Relaxed structures from a DFT study of Ru(dmbd)(CO)3 adsorbed on Ru(10-15) precovered with 1.2 dmbd per nm²

They can include metastable forms and reference structures, such as a clean host or a free molecule. Learned potentials proposed many of the starting structures, and made any amorphous part.

A slab (C21H30O3Ru101), relaxed in rev-vdW-DF2 with the first 50 atoms held:
155
Lattice="14.2115 0 0 -6.4626 11.9131 0 0 0 27.5" pbc="T T F"
Ru 7.378 0.919 6
Ru 6.086 3.301 6
Ru 4.793 5.684 6
Ru 3.501 8.067 6
Ru 2.208 10.449 6
Ru 0.273 0.148 6.134
Ru -1.02 2.53 6.134
Ru -2.312 4.913 6.134
Ru -3.605 7.296 6.134
Ru -4.897 9.678 6.134
Ru 4.793 1.058 6.803
Ru 3.501 3.441 6.803
Ru 2.208 5.824 6.803
Ru 0.916 8.206 6.803
Ru -0.377 10.589 6.803
Ru 11.899 0.287 6.937
Ru 10.607 2.67 6.937
Ru 9.314 5.053 6.937
Ru 8.022 7.435 6.937
Ru 6.729 9.818 6.937
Ru 2.208 1.198 7.607
Ru 0.916 3.581 7.607
Ru -0.377 5.963 7.607
Ru -1.669 8.346 7.607
Ru -2.962 10.729 7.607
Ru 9.314 0.427 7.741
Ru 8.022 2.81 7.741
Ru 6.729 5.192 7.741
Ru 5.437 7.575 7.741
Ru 4.144 9.957 7.741
Ru -0.377 1.338 8.41
Ru -1.669 3.72 8.41
Ru -2.962 6.103 8.41
Ru -4.254 8.485 8.41
Ru -5.547 10.868 8.41
Ru 6.729 0.567 8.544
Ru 5.437 2.949 8.544
Ru 4.144 5.332 8.544
Ru 2.852 7.714 8.544
Ru 1.559 10.097 8.544
Ru 11.25 1.477 9.214
Ru 9.957 3.86 9.214
Ru 8.665 6.242 9.214
Ru 7.372 8.625 9.214
Ru 6.08 11.008 9.214
Ru 4.144 0.706 9.348
Ru 2.852 3.089 9.348
Ru 1.559 5.471 9.348
Ru 0.267 7.854 9.348
Ru -1.026 10.237 9.348
Ru 8.666 1.61 10.014
Ru 7.36 3.988 10.018
Ru 6.073 6.379 10.012
Ru 4.776 8.754 10.014
Ru 3.503 11.145 10.018
Ru 1.559 0.846 10.12
Ru 0.276 3.234 10.122
Ru -1.012 5.614 10.112
Ru -2.303 7.991 10.119
Ru -3.608 10.362 10.115
Ru 6.081 1.739 10.77
Ru 4.795 4.135 10.801
Ru 3.507 6.522 10.809
Ru 2.198 8.907 10.797
Ru 0.897 11.292 10.782
Ru 11.872 3.367 10.927
Ru 10.586 5.767 10.948
Ru 9.307 8.146 10.948
Ru 13.177 0.984 10.954
Ru 8.012 10.501 10.979
Ru 3.459 1.873 11.626
Ru 2.183 4.269 11.646
Ru -0.416 9.044 11.648
Ru -1.715 11.439 11.621
Ru 10.59 1.152 11.684
Ru 9.281 3.48 11.702
Ru 8.051 5.818 11.71
Ru 0.894 6.653 11.654
Ru 6.705 8.273 11.766
Ru 5.392 10.648 11.811
Ru 0.887 2.062 12.321
Ru -0.412 4.394 12.32
Ru -1.682 6.795 12.321
Ru -2.948 9.146 12.33
Ru -4.272 11.547 12.395
Ru 7.942 1.24 12.467
Ru 6.651 3.553 12.494
Ru 4.065 8.357 12.544
Ru 2.769 10.808 12.492
Ru 5.424 5.981 12.61
Ru 12.643 2.229 13.15
Ru 4.174 3.801 13.236
Ru 11.307 4.614 13.159
Ru 2.884 6.16 13.236
C 7.195 6.903 13.197
Ru 10.025 6.996 13.152
Ru 1.563 8.534 13.233
Ru 8.702 9.322 13.213
Ru 7.376 11.722 13.18
Ru 5.424 1.414 13.326
Ru 0.258 10.863 13.308
C 4.792 10.828 13.766
O 8.033 7.224 14.156
Ru 6.023 9.415 14.204
C -5.106 11.163 14.235
O 3.881 11.437 14.355
H 9.417 3.178 14.909
H -2.53 10.74 15.047
C 10.605 5.572 15.067
H 10.209 1.629 15.231
C 11.592 3.279 15.207
C -2.439 4.725 15.238
H -0.256 4.843 15.2
H 3.659 0.968 15.319
C 4.586 1.548 15.341
C 12.702 2.356 15.294
H -1.084 6.402 15.348
H 3.693 7.899 15.315
C 5.861 0.912 15.449
H 9.617 5.199 15.351
H -3.44 6.631 15.35
C 0.834 10.727 15.407
O -4.795 11.418 15.377
C -0.453 11.358 15.372
H 7.966 1.463 15.541
C 10.223 2.697 15.481
H -1.42 9.425 15.483
H -0.527 2.73 15.597
H 5.234 6.122 15.639
C 4.429 8.663 15.592
H 1.744 11.304 15.582
H 12.462 1.377 15.724
C -1.127 5.344 15.652
C -1.656 10.485 15.658
H 4.483 2.545 15.784
H 0.876 9.704 15.8
H 6.842 2.791 15.881
C 7.01 1.713 16.016
H 3.98 9.585 15.966
H 6.918 6.384 16.149
C 5.682 8.182 16.071
C 6.368 10.521 16.092
H 7.18 11.246 16.172
C 5.884 6.712 16.304
C 6.705 9.155 16.329
H 8.432 7.828 16.426
H 5.383 10.911 16.36
H 9.991 2.807 16.558
H 8.792 9.561 16.674
H -1.951 10.607 16.717
H -1.017 5.293 16.752
C 8.06 8.766 16.855
H 7.108 1.503 17.098
H 5.599 6.48 17.346
H 7.98 8.626 17.948

A slab (C21H30O3Ru101), relaxed in rev-vdW-DF2 with the first 50 atoms held:
155
Lattice="14.2115 0 0 -6.4626 11.9131 0 0 0 27.5" pbc="T T F"
Ru 7.378 0.919 6
Ru 6.086 3.301 6
Ru 4.793 5.684 6
Ru 3.501 8.067 6
Ru 2.208 10.449 6
Ru 0.273 0.148 6.134
Ru -1.02 2.53 6.134
Ru -2.312 4.913 6.134
Ru -3.605 7.296 6.134
Ru -4.897 9.678 6.134
Ru 4.793 1.058 6.803
Ru 3.501 3.441 6.803
Ru 2.208 5.824 6.803
Ru 0.916 8.206 6.803
Ru -0.377 10.589 6.803
Ru 11.899 0.287 6.937
Ru 10.607 2.67 6.937
Ru 9.314 5.053 6.937
Ru 8.022 7.435 6.937
Ru 6.729 9.818 6.937
Ru 2.208 1.198 7.607
Ru 0.916 3.581 7.607
Ru -0.377 5.963 7.607
Ru -1.669 8.346 7.607
Ru -2.962 10.729 7.607
Ru 9.314 0.427 7.741
Ru 8.022 2.81 7.741
Ru 6.729 5.192 7.741
Ru 5.437 7.575 7.741
Ru 4.144 9.957 7.741
Ru -0.377 1.338 8.41
Ru -1.669 3.72 8.41
Ru -2.962 6.103 8.41
Ru -4.254 8.485 8.41
Ru -5.547 10.868 8.41
Ru 6.729 0.567 8.544
Ru 5.437 2.949 8.544
Ru 4.144 5.332 8.544
Ru 2.852 7.714 8.544
Ru 1.559 10.097 8.544
Ru 11.25 1.477 9.214
Ru 9.957 3.86 9.214
Ru 8.665 6.242 9.214
Ru 7.372 8.625 9.214
Ru 6.08 11.008 9.214
Ru 4.144 0.706 9.348
Ru 2.852 3.089 9.348
Ru 1.559 5.471 9.348
Ru 0.267 7.854 9.348
Ru -1.026 10.237 9.348
Ru 8.67 1.62 10.018
Ru 7.374 4.003 10.014
Ru 6.093 6.384 10.022
Ru 4.802 8.769 10.031
Ru 3.501 11.148 10.014
Ru 1.56 0.856 10.114
Ru 0.275 3.232 10.134
Ru -1.019 5.608 10.133
Ru -2.316 7.997 10.129
Ru -3.613 10.376 10.094
Ru 6.078 1.741 10.806
Ru 4.792 4.137 10.787
Ru 3.501 6.522 10.775
Ru 2.203 8.9 10.777
Ru 0.901 11.283 10.794
Ru 11.892 3.355 10.921
Ru 10.588 5.737 10.938
Ru 8.002 10.514 10.923
Ru 13.173 0.991 10.951
Ru 9.292 8.138 10.958
Ru 3.493 1.886 11.613
Ru 2.178 4.29 11.644
Ru 0.888 6.67 11.642
Ru -0.398 9.023 11.597
Ru -1.628 11.418 11.614
Ru 10.559 1.112 11.725
Ru 9.287 3.477 11.719
Ru 6.718 8.274 11.737
Ru 5.412 10.652 11.723
Ru 7.997 5.88 11.76
Ru -0.407 4.417 12.326
Ru -1.695 6.779 12.329
Ru -4.285 11.544 12.331
Ru 0.901 2.009 12.372
Ru -2.983 9.127 12.432
Ru 8.001 1.237 12.479
Ru 6.687 3.617 12.474
Ru 5.406 5.971 12.472
Ru 4.106 8.386 12.47
Ru 2.822 10.785 12.461
Ru 11.257 4.565 13.121
Ru 9.974 6.93 13.091
Ru 7.413 11.712 13.101
Ru 12.571 2.222 13.152
Ru 4.195 3.835 13.234
Ru 8.666 9.354 13.203
Ru 2.883 6.128 13.284
Ru 1.618 8.592 13.313
Ru 0.271 10.944 13.347
Ru 5.395 1.409 13.351
C 3.161 1.216 13.611
Ru -2.392 11.126 14.077
O 2.344 1.941 14.271
C -2.079 9.157 14.325
H 4.623 8.566 14.831
C 5.875 0.084 14.942
H 8.93 2.799 14.909
C 7.569 10.301 14.894
H 6.531 9.98 15.034
H 10.193 0.983 15.076
O -1.685 8.299 15.057
C 11.724 2.535 15.245
C -1.06 2.601 15.212
C 10.885 3.741 15.197
C 11.443 5.06 15.22
H 7.728 11.368 15.209
H -0.544 3.559 15.309
H 8.869 4.524 15.297
H 0.145 6.782 15.278
H 7.122 7.759 15.328
C 2.484 8.404 15.324
C 3.477 6.08 15.382
C 2.332 6.944 15.367
C 1.351 9.276 15.402
C 8.563 9.373 15.444
H 3.848 10.082 15.361
H 1.93 0.029 15.499
C 9.412 3.591 15.503
H -1.721 5.236 15.474
H 4.476 6.493 15.533
C 3.863 8.995 15.521
H 11.778 0.408 15.635
H -0.496 1.764 15.63
H 1.008 5.257 15.587
H 10.78 5.868 15.557
C 11.069 1.245 15.691
H 0.381 8.902 15.734
H 1.553 10.315 15.679
H 3.342 5.086 15.821
C 1.008 6.339 15.788
H 8.724 7.219 15.845
C 7.999 8.044 15.926
C -3.885 11.144 15.866
C -4.414 9.852 16.04
O 6.223 0.285 16.073
H 4.221 8.791 16.548
H 9.274 3.337 16.571
H -3.568 7.926 16.619
H -3.149 11.463 16.614
H 10.725 1.339 16.738
H 0.871 6.482 16.877
H 7.688 8.106 16.987
C -3.719 8.941 17.011
H -2.743 9.342 17.306
H -4.347 8.844 17.915

A slab (C21H30O3Ru101), relaxed in rev-vdW-DF2 with the first 50 atoms held:
155
Lattice="14.2115 0 0 -6.4626 11.9131 0 0 0 27.5" pbc="T T F"
Ru 7.378 0.919 6
Ru 6.086 3.301 6
Ru 4.793 5.684 6
Ru 3.501 8.067 6
Ru 2.208 10.449 6
Ru 0.273 0.148 6.134
Ru -1.02 2.53 6.134
Ru -2.312 4.913 6.134
Ru -3.605 7.296 6.134
Ru -4.897 9.678 6.134
Ru 4.793 1.058 6.803
Ru 3.501 3.441 6.803
Ru 2.208 5.824 6.803
Ru 0.916 8.206 6.803
Ru -0.377 10.589 6.803
Ru 11.899 0.287 6.937
Ru 10.607 2.67 6.937
Ru 9.314 5.053 6.937
Ru 8.022 7.435 6.937
Ru 6.729 9.818 6.937
Ru 2.208 1.198 7.607
Ru 0.916 3.581 7.607
Ru -0.377 5.963 7.607
Ru -1.669 8.346 7.607
Ru -2.962 10.729 7.607
Ru 9.314 0.427 7.741
Ru 8.022 2.81 7.741
Ru 6.729 5.192 7.741
Ru 5.437 7.575 7.741
Ru 4.144 9.957 7.741
Ru -0.377 1.338 8.41
Ru -1.669 3.72 8.41
Ru -2.962 6.103 8.41
Ru -4.254 8.485 8.41
Ru -5.547 10.868 8.41
Ru 6.729 0.567 8.544
Ru 5.437 2.949 8.544
Ru 4.144 5.332 8.544
Ru 2.852 7.714 8.544
Ru 1.559 10.097 8.544
Ru 11.25 1.477 9.214
Ru 9.957 3.86 9.214
Ru 8.665 6.242 9.214
Ru 7.372 8.625 9.214
Ru 6.08 11.008 9.214
Ru 4.144 0.706 9.348
Ru 2.852 3.089 9.348
Ru 1.559 5.471 9.348
Ru 0.267 7.854 9.348
Ru -1.026 10.237 9.348
Ru 8.671 1.607 10.023
Ru 7.366 3.986 10.013
Ru 6.065 6.369 10.018
Ru 4.783 8.75 10.012
Ru 3.503 11.152 10.021
Ru 1.571 0.852 10.121
Ru 0.277 3.238 10.122
Ru -1.016 5.618 10.12
Ru -2.315 7.997 10.123
Ru -3.603 10.377 10.122
Ru 6.082 1.744 10.749
Ru 4.798 4.138 10.8
Ru 3.487 6.505 10.77
Ru 2.19 8.906 10.786
Ru 0.907 11.3 10.795
Ru 11.87 3.375 10.919
Ru 9.292 8.13 10.943
Ru 13.18 0.981 10.965
Ru 10.583 5.771 10.953
Ru 8.022 10.504 10.965
Ru 0.911 6.64 11.648
Ru -0.413 9.041 11.641
Ru -1.682 11.425 11.634
Ru 10.596 1.129 11.717
Ru 3.493 1.88 11.668
Ru 9.282 3.482 11.706
Ru 2.18 4.278 11.653
Ru 8.053 5.821 11.695
Ru 6.73 8.267 11.732
Ru 5.443 10.661 11.692
Ru 0.885 2.028 12.33
Ru -0.409 4.402 12.322
Ru -1.705 6.803 12.329
Ru -3.018 9.169 12.35
Ru -4.277 11.548 12.341
Ru 7.932 1.243 12.481
Ru 6.655 3.538 12.491
Ru 4.088 8.404 12.529
Ru 2.816 10.794 12.493
Ru 5.409 6.005 12.588
Ru 12.605 2.232 13.144
Ru 11.297 4.608 13.15
Ru 7.466 11.799 13.146
Ru 4.168 3.799 13.237
Ru 10.006 6.982 13.173
Ru 1.538 8.538 13.239
Ru 8.684 9.409 13.197
Ru 5.425 1.418 13.333
Ru 2.889 6.198 13.301
C 7.157 6.8 13.259
Ru 0.3 10.904 13.335
C 4.56 9.642 14.063
O 7.961 6.882 14.27
Ru 6.104 8.518 14.41
O 3.911 10.605 14.501
C 7.335 10.07 14.659
H 9.434 3.032 14.9
H -2.605 10.526 14.986
C 10.542 5.505 15.068
H -1.816 8.945 15.113
H 10.299 1.521 15.206
C 11.604 3.237 15.203
C -2.482 4.691 15.239
H -0.304 4.891 15.211
C 0.715 9.727 15.201
O 7.26 11.168 15.241
C 12.75 2.367 15.287
H 9.559 5.095 15.311
C -0.445 10.595 15.325
C 6.214 0.116 15.444
C 5.109 1.053 15.415
H -1.192 6.413 15.393
H -3.552 6.561 15.388
C 3.284 6.71 15.434
H 0.482 8.656 15.367
H 4.087 0.661 15.476
C 10.262 2.587 15.47
C -1.806 9.974 15.505
H 8.411 0.158 15.628
H -0.489 2.785 15.562
H 4.154 4.303 15.556
H 5.915 4.655 15.56
H 2.955 7.737 15.625
H 1.666 10.04 15.645
H 12.574 1.367 15.695
C -1.193 5.348 15.674
H 2.54 5.953 15.744
H 7.603 1.729 15.782
C 4.622 6.397 15.83
C 7.512 0.658 16.008
H 5.254 1.968 16
C 4.949 4.937 16.003
C 5.618 7.35 16.285
H 7.344 5.995 16.416
C 5.368 8.753 16.437
H 4.346 9.136 16.449
H 10.028 2.671 16.549
H -2.064 9.939 16.58
H -1.082 5.276 16.772
C 6.858 6.807 16.97
H 7.494 0.539 17.108
H 4.993 4.683 17.079
H 7.599 7.607 17.104
H 6.05 9.309 17.084
H 6.586 6.426 17.97

A slab (C21H30O3Ru101), relaxed in rev-vdW-DF2 with the first 50 atoms held:
155
Lattice="14.2115 0 0 -6.4626 11.9131 0 0 0 27.5" pbc="T T F"
Ru 7.378 0.919 6
Ru 6.086 3.301 6
Ru 4.793 5.684 6
Ru 3.501 8.067 6
Ru 2.208 10.449 6
Ru 0.273 0.148 6.134
Ru -1.02 2.53 6.134
Ru -2.312 4.913 6.134
Ru -3.605 7.296 6.134
Ru -4.897 9.678 6.134
Ru 4.793 1.058 6.803
Ru 3.501 3.441 6.803
Ru 2.208 5.824 6.803
Ru 0.916 8.206 6.803
Ru -0.377 10.589 6.803
Ru 11.899 0.287 6.937
Ru 10.607 2.67 6.937
Ru 9.314 5.053 6.937
Ru 8.022 7.435 6.937
Ru 6.729 9.818 6.937
Ru 2.208 1.198 7.607
Ru 0.916 3.581 7.607
Ru -0.377 5.963 7.607
Ru -1.669 8.346 7.607
Ru -2.962 10.729 7.607
Ru 9.314 0.427 7.741
Ru 8.022 2.81 7.741
Ru 6.729 5.192 7.741
Ru 5.437 7.575 7.741
Ru 4.144 9.957 7.741
Ru -0.377 1.338 8.41
Ru -1.669 3.72 8.41
Ru -2.962 6.103 8.41
Ru -4.254 8.485 8.41
Ru -5.547 10.868 8.41
Ru 6.729 0.567 8.544
Ru 5.437 2.949 8.544
Ru 4.144 5.332 8.544
Ru 2.852 7.714 8.544
Ru 1.559 10.097 8.544
Ru 11.25 1.477 9.214
Ru 9.957 3.86 9.214
Ru 8.665 6.242 9.214
Ru 7.372 8.625 9.214
Ru 6.08 11.008 9.214
Ru 4.144 0.706 9.348
Ru 2.852 3.089 9.348
Ru 1.559 5.471 9.348
Ru 0.267 7.854 9.348
Ru -1.026 10.237 9.348
Ru 8.662 1.613 10.015
Ru 7.384 4.005 10.016
Ru 6.085 6.386 10.019
Ru 4.795 8.768 10.009
Ru 3.499 11.141 10.008
Ru 1.557 0.848 10.135
Ru 0.267 3.227 10.127
Ru -1.011 5.616 10.128
Ru -2.307 8.002 10.117
Ru -3.608 10.387 10.124
Ru 6.089 1.759 10.778
Ru 4.769 4.135 10.81
Ru 3.5 6.52 10.8
Ru 2.204 8.905 10.794
Ru 0.907 11.285 10.803
Ru 13.172 0.989 10.937
Ru 10.592 5.739 10.937
Ru 9.293 8.12 10.935
Ru 8.002 10.505 10.948
Ru 11.883 3.352 10.954
Ru 3.462 1.874 11.597
Ru 2.16 4.271 11.603
Ru 0.889 6.642 11.65
Ru -1.691 11.41 11.623
Ru 10.569 1.102 11.709
Ru 9.294 3.489 11.707
Ru 7.996 5.882 11.702
Ru 6.718 8.259 11.729
Ru -0.4 9.044 11.655
Ru 5.429 10.651 11.708
Ru -0.435 4.427 12.335
Ru -1.677 6.793 12.309
Ru -2.977 9.183 12.307
Ru -4.296 11.549 12.323
Ru 0.875 2.015 12.376
Ru 7.986 1.207 12.474
Ru 6.75 3.661 12.507
Ru 5.382 6.047 12.47
Ru 4.086 8.377 12.476
Ru 2.768 10.77 12.482
Ru 11.296 4.616 13.098
Ru 10.031 6.949 13.132
Ru 7.309 11.687 13.149
Ru 12.491 2.203 13.162
Ru 2.886 6.203 13.23
Ru 1.618 8.548 13.229
Ru 8.779 9.363 13.168
Ru 5.469 1.393 13.287
Ru 0.304 10.919 13.29
Ru 4.104 3.779 13.364
O 1.659 2.344 14.444
C 2.826 2.722 14.44
C 5.8 3.421 14.545
H 3.885 11.377 14.664
O 6.862 3.997 14.797
C 5.227 0.341 14.933
H 9.709 1.492 14.934
C 10.151 5.754 14.987
H 5.156 10.208 15.086
C 12.287 0.357 15.153
C 11.864 1.742 15.223
C -1.378 2.795 15.235
H 9.167 5.321 15.186
H 7.611 6.71 15.246
C -3.786 7.157 15.211
C 9.311 8.105 15.22
C -4.632 9.518 15.183
H -3.59 9.848 15.201
H 10.982 5.089 15.294
H -2.055 8.514 15.252
O -0.959 11.104 15.259
C 4.765 11.21 15.312
C 7.183 11.839 15.285
H -0.325 2.594 15.436
H -1.668 6.796 15.424
Ru 4.477 2.158 15.532
H 10.191 3.094 15.503
H 7.173 8.408 15.455
H 0.204 0.631 15.618
C 10.422 2.026 15.583
H -1.699 3.781 15.578
C -2.409 7.568 15.685
C 7.94 7.657 15.695
H 7.278 10.835 15.704
H -5.285 10.168 15.765
H 4.398 11.216 16.356
H 10.229 1.712 16.626
H 4.407 4.74 16.792
H 7.96 7.527 16.794
H -2.415 7.685 16.785
H 2.935 0.122 16.896
C 4.027 3.74 17.018
C 3.204 1.169 17.063
H 2.357 1.831 17.245
H 2.962 3.702 17.251
C 4.5 1.43 17.614
C 4.95 2.799 17.573
H 6.599 4.175 17.557
H 7.099 2.479 17.738
H -1.428 11.263 17.772
H 6.424 0.449 17.922
C 6.328 3.213 18.01
C 5.359 0.324 18.159
H 6.35 3.336 19.106
H 5.26 0.304 19.258

A slab (C21H30O3Ru101), relaxed in rev-vdW-DF2 with the first 50 atoms held:
155
Lattice="14.2115 0 0 -6.4626 11.9131 0 0 0 27.5" pbc="T T F"
Ru 7.378 0.919 6
Ru 6.086 3.301 6
Ru 4.793 5.684 6
Ru 3.501 8.067 6
Ru 2.208 10.449 6
Ru 0.273 0.148 6.134
Ru -1.02 2.53 6.134
Ru -2.312 4.913 6.134
Ru -3.605 7.296 6.134
Ru -4.897 9.678 6.134
Ru 4.793 1.058 6.803
Ru 3.501 3.441 6.803
Ru 2.208 5.824 6.803
Ru 0.916 8.206 6.803
Ru -0.377 10.589 6.803
Ru 11.899 0.287 6.937
Ru 10.607 2.67 6.937
Ru 9.314 5.053 6.937
Ru 8.022 7.435 6.937
Ru 6.729 9.818 6.937
Ru 2.208 1.198 7.607
Ru 0.916 3.581 7.607
Ru -0.377 5.963 7.607
Ru -1.669 8.346 7.607
Ru -2.962 10.729 7.607
Ru 9.314 0.427 7.741
Ru 8.022 2.81 7.741
Ru 6.729 5.192 7.741
Ru 5.437 7.575 7.741
Ru 4.144 9.957 7.741
Ru -0.377 1.338 8.41
Ru -1.669 3.72 8.41
Ru -2.962 6.103 8.41
Ru -4.254 8.485 8.41
Ru -5.547 10.868 8.41
Ru 6.729 0.567 8.544
Ru 5.437 2.949 8.544
Ru 4.144 5.332 8.544
Ru 2.852 7.714 8.544
Ru 1.559 10.097 8.544
Ru 11.25 1.477 9.214
Ru 9.957 3.86 9.214
Ru 8.665 6.242 9.214
Ru 7.372 8.625 9.214
Ru 6.08 11.008 9.214
Ru 4.144 0.706 9.348
Ru 2.852 3.089 9.348
Ru 1.559 5.471 9.348
Ru 0.267 7.854 9.348
Ru -1.026 10.237 9.348
Ru 8.668 1.618 10.008
Ru 7.376 4.016 10.018
Ru 6.083 6.385 10.03
Ru 4.778 8.773 10.003
Ru 3.489 11.151 10.021
Ru 1.571 0.861 10.127
Ru 0.27 3.225 10.111
Ru -1.024 5.609 10.117
Ru -2.322 7.991 10.11
Ru -3.599 10.373 10.139
Ru 6.075 1.745 10.791
Ru 4.776 4.141 10.796
Ru 3.498 6.51 10.801
Ru 2.2 8.918 10.799
Ru 0.905 11.293 10.784
Ru 11.886 3.354 10.912
Ru 8.015 10.501 10.938
Ru 13.194 0.984 10.953
Ru 10.58 5.747 10.966
Ru 9.294 8.101 10.951
Ru 3.493 1.897 11.603
Ru 2.167 4.262 11.635
Ru 0.883 6.629 11.629
Ru -0.421 9.02 11.598
Ru -1.696 11.404 11.649
Ru 10.597 1.132 11.716
Ru 9.313 3.486 11.699
Ru 6.676 8.335 11.706
Ru 5.412 10.666 11.711
Ru 7.989 5.875 11.831
Ru -0.436 4.406 12.319
Ru -1.664 6.793 12.312
Ru -2.949 9.16 12.333
Ru -4.273 11.559 12.34
Ru 7.959 1.255 12.462
Ru 0.913 1.99 12.468
Ru 6.693 3.579 12.507
Ru 4.065 8.378 12.465
Ru 5.322 5.993 12.553
Ru 2.848 10.8 12.555
Ru 12.529 2.238 13.09
Ru 11.33 4.572 13.116
Ru 8.75 9.366 13.092
Ru 7.327 11.677 13.124
Ru 5.439 1.389 13.249
Ru 2.838 6.197 13.223
Ru 10.026 6.963 13.242
Ru 1.554 8.495 13.243
Ru 4.099 3.772 13.306
Ru 0.264 10.945 13.289
C 7.518 5.304 13.802
Ru 7.228 7.28 14.109
C 7.175 9.327 14.34
H 2.412 0.404 14.424
C 1.481 1.014 14.37
O 7.548 4.253 14.46
C 3.592 10.783 14.643
C 1.597 2.42 14.713
H 4.564 11.275 14.681
H 10.149 1.473 14.779
H 8.4 1.838 14.801
H 0.667 0.502 14.931
O 6.7 10.279 14.949
C 2.461 11.604 14.912
H 4.106 1.237 14.952
C 4.172 2.355 14.979
C 2.892 3.077 15.001
C 10.561 5.547 14.97
C 0.86 9.662 15.016
H 3.609 9.751 15.011
H -1.363 6.906 15.073
C 9.181 1.153 15.192
H -0.523 2.44 15.193
H 0.219 4.059 15.19
H -2.697 4.972 15.162
C 5.668 7.118 15.153
H 1.739 8.94 15.174
H 9.686 4.994 15.327
C -3.51 6.954 15.331
H -2.019 8.54 15.268
C 1.143 11.072 15.259
C 0.401 3.003 15.441
H -0.018 9.259 15.53
C -2.128 7.499 15.604
H -3.797 9.71 15.569
H 4.896 2.69 15.733
H 2.146 5.037 15.65
C 9.558 7.7 15.77
C 2.852 4.251 15.971
O 4.839 7.112 15.975
H 6.691 0.969 16.063
H 3.842 4.716 16.067
C 8.276 7.112 16.07
C -4.438 9.121 16.241
H 9.201 1.31 16.288
H 8.267 6.038 16.283
H -0.711 11.393 16.323
C 0.307 11.808 16.283
H 8.821 9.649 16.372
H 0.541 2.931 16.537
H -1.905 7.459 16.688
H 7.694 7.683 16.8
H 2.543 3.925 16.984
H -3.941 9.087 17.229
H 0.753 11.704 17.291

A slab (C21H30O3Ru101), relaxed in rev-vdW-DF2 with the first 50 atoms held:
155
Lattice="14.2115 0 0 -6.4626 11.9131 0 0 0 32.5" pbc="T T F"
Ru 7.378 0.919 6
Ru 6.086 3.301 6
Ru 4.793 5.684 6
Ru 3.501 8.067 6
Ru 2.208 10.449 6
Ru 0.273 0.148 6.134
Ru -1.02 2.53 6.134
Ru -2.312 4.913 6.134
Ru -3.605 7.296 6.134
Ru -4.897 9.678 6.134
Ru 4.793 1.058 6.803
Ru 3.501 3.441 6.803
Ru 2.208 5.824 6.803
Ru 0.916 8.206 6.803
Ru -0.377 10.589 6.803
Ru 11.899 0.287 6.937
Ru 10.607 2.67 6.937
Ru 9.314 5.053 6.937
Ru 8.022 7.435 6.937
Ru 6.729 9.818 6.937
Ru 2.208 1.198 7.607
Ru 0.916 3.581 7.607
Ru -0.377 5.963 7.607
Ru -1.669 8.346 7.607
Ru -2.962 10.729 7.607
Ru 9.314 0.427 7.741
Ru 8.022 2.81 7.741
Ru 6.729 5.192 7.741
Ru 5.437 7.575 7.741
Ru 4.144 9.957 7.741
Ru -0.377 1.338 8.411
Ru -1.669 3.72 8.411
Ru -2.962 6.103 8.411
Ru -4.254 8.485 8.411
Ru -5.547 10.868 8.411
Ru 6.729 0.567 8.544
Ru 5.437 2.949 8.544
Ru 4.144 5.332 8.544
Ru 2.852 7.714 8.544
Ru 1.559 10.097 8.544
Ru 11.25 1.477 9.214
Ru 9.957 3.86 9.214
Ru 8.665 6.242 9.214
Ru 7.372 8.625 9.214
Ru 6.08 11.008 9.214
Ru 4.144 0.706 9.348
Ru 2.852 3.089 9.348
Ru 1.559 5.471 9.348
Ru 0.267 7.854 9.348
Ru -1.026 10.237 9.348
Ru 8.676 1.622 10.015
Ru 7.38 4.002 10.022
Ru 6.085 6.385 10.024
Ru 4.789 8.776 10.018
Ru 3.503 11.156 10.013
Ru 1.561 0.848 10.116
Ru 0.269 3.233 10.114
Ru -1.016 5.619 10.118
Ru -2.309 8 10.118
Ru -3.608 10.38 10.114
Ru 6.072 1.757 10.795
Ru 4.778 4.146 10.778
Ru 3.494 6.527 10.767
Ru 2.206 8.904 10.794
Ru 0.91 11.289 10.794
Ru 13.176 0.971 10.949
Ru 11.876 3.367 10.941
Ru 10.587 5.743 10.946
Ru 9.304 8.117 10.939
Ru 8.006 10.504 10.92
Ru 3.469 1.87 11.617
Ru 2.18 4.269 11.628
Ru 10.59 1.119 11.748
Ru 9.284 3.501 11.75
Ru 7.99 5.878 11.731
Ru 0.908 6.644 11.654
Ru 6.7 8.261 11.706
Ru -0.403 9.031 11.66
Ru 5.427 10.646 11.725
Ru -1.693 11.423 11.655
Ru 0.875 2.025 12.329
Ru -0.419 4.405 12.333
Ru -1.716 6.788 12.34
Ru -2.973 9.181 12.319
Ru -4.297 11.565 12.327
Ru 7.961 1.247 12.475
Ru 6.697 3.634 12.46
Ru 5.38 6.016 12.467
Ru 4.084 8.397 12.476
Ru 2.799 10.778 12.472
Ru 12.575 2.222 13.092
Ru 11.299 4.591 13.091
Ru 10.025 6.983 13.124
Ru 8.706 9.33 13.143
Ru 7.449 11.747 13.145
Ru 1.603 8.602 13.23
Ru 0.316 10.965 13.231
Ru 5.491 1.4 13.269
Ru 4.152 3.784 13.291
Ru 2.863 6.187 13.297
H 6.33 8.422 14.819
C 9 8.107 15.008
C 4.638 2.646 15.15
H 1.954 3.043 15.148
H 5.455 9.936 15.063
H 8.133 7.475 15.217
C 8.909 9.542 15.25
C 7.602 10.186 15.177
C 4.6 4.09 15.349
C 3.31 4.773 15.347
H 5.957 5.8 15.269
H 9.958 7.655 15.345
C 7.446 11.62 15.29
H 3.776 2.041 15.45
H 5.608 2.179 15.43
H 1.151 4.594 15.405
C 3.217 6.217 15.421
C 6.341 9.368 15.38
H -4.008 11.297 15.352
H 6.753 4.231 15.477
H -3.168 9.746 15.503
H 12.938 0.049 15.67
H 0.537 0.301 15.664
C 2.041 4.006 15.672
H 4.111 6.79 15.677
C 5.861 4.815 15.753
C -4.091 10.282 15.768
H 2.311 6.607 15.898
H 6.238 9.135 16.457
H 2.015 3.813 16.762
H 5.867 4.974 16.848
H -4.142 10.364 16.87
O 3.802 4.996 19.123
H 6.698 3.261 19.336
H 5.916 1.861 20.111
C 6.694 2.624 20.231
C 4.119 4.877 20.229
H 7.668 2.107 20.269
H 7.12 5.3 20.515
C 6.521 3.456 21.473
C 6.855 4.859 21.479
H 5.12 1.083 21.917
Ru 4.725 4.64 22.033
H 7.389 5.295 22.324
C 3.054 3.896 22.611
C 5.983 2.931 22.691
C 4.498 6.431 22.687
C 5.546 1.5 22.838
O 2.065 3.426 22.977
H 6.412 0.878 23.12
O 4.416 7.506 23.098
H 4.8 1.404 23.639
C 5.839 3.869 23.778
H 6.644 4.567 24.014
H 5.291 3.517 24.654
